Computed values

Q: What does r²SCAN give for the (201) surface of Ta3Ga2 [P4/mbm]?
A: The work function is 4.64 eV.

Q: What does r²SCAN give for the (105) surface of Mn5ZnGa4 [P4/mmm]?
A: The work function is 4.52 eV.

Q: What does r²SCAN give for the (10-10) Fe$_3$MnZr$_2$ surface [P6$_3$/mmc]?
A: The work function is 3.68 eV.

Task: estimate the r²SCAN result for the (112) GeIr$_2$Y$_2$ surface [Immm].
Answer: work function 3.60 eV

Q: What does r²SCAN give for the (116) Cu$_2$PTi surface [I4$_1$/amd]?
A: The work function is 4.51 eV.

Task: estimate the r²SCAN result for the (105) Cr$_2$Ga surface [I4/mmm].
Answer: work function 4.38 eV

Q: What does r²SCAN give for the (100) Au$_2$Y$_5$ surface [C2/c]?
A: The work function is 2.89 eV.

Task: estimate the r²SCAN result for the (101) HfPt$_2$Si surface [Pnma].
Answer: work function 3.85 eV

Q: What does r²SCAN give for the (121) orthorhombic perovskite NbO$_3$Sr surface?
A: The work function is 2.64 eV.

Task: estimate the r²SCAN result for the (100) MnNi$_4$ surface [Cmmm].
Answer: work function 4.61 eV

Task: estimate the r²SCAN result for the (31-3) Co$_2$Fe$_{13}$ surface [C2/m].
Answer: work function 4.91 eV

Task: estimate the r²SCAN result for the (11-20) GaNi$_2$ surface [P6$_3$/mmc] (no spin).
Answer: work function 4.91 eV

Q: What does r²SCAN give for the (211) beta-MnNi surface?
A: The work function is 4.23 eV.

Q: What does r²SCAN give for the (012) surface of Na13Pb2 [P-1]?
A: The work function is 2.72 eV.

Task: estimate the r²SCAN result for the (102) Au$_3$Ga$_4$Sr surface [P4/mmm].
Answer: work function 3.91 eV

Task: estimate the r²SCAN result for the (11-23) B$_6$Co$_{12}$Nd surface [R-3m].
Answer: work function 4.60 eV

Task: estimate the r²SCAN result for the (010) tau7-Al$_3$Fe$_2$Si$_3$ surface (no spin).
Answer: work function 4.53 eV

Q: What does r²SCAN give for the (100) Al$_5$Hf$_2$Ni$_3$ surface [Cmc2$_1$] (no spin)?
A: The work function is 4.62 eV.

Q: What does r²SCAN give for the (0001) surface of Au7Tl2 [R-3m]?
A: The work function is 4.08 eV.

Task: estimate the r²SCAN result for the (112) dichromium boride surface [I4/mcm] (no spin).
Answer: work function 4.03 eV
In the lab, Cr2B (phase not stated) shows a work function of 2.58 eV (298 K).

Task: estimate the r²SCAN result for the (121) trinickel boride surface [Pnma] (no spin).
Answer: work function 5.07 eV

Q: What does r2SCAN+rVV10 give for the (0001) Ho2CTe surface [P63/mmc]?
A: The work function is 5.14 eV.

Task: estimate the r²SCAN result for the (111) surface of FeRh3Al4 [P4/mmm].
Answer: work function 4.68 eV

Task: estimate the r2SCAN+rVV10 result for the (11-1) Bi$_5$In$_2$O$_{12}$ surface [C2/m].
Answer: work function 5.07 eV